Task: estimate the r2SCAN result for grain-boundary diffusion of Cl in the fcc Ir Σ5 (001) twist boundary (remark: this method missed its lab check).
Answer: segregation energy relative to the most stable site in bulk Ir (negative = favourable) -2.16 eV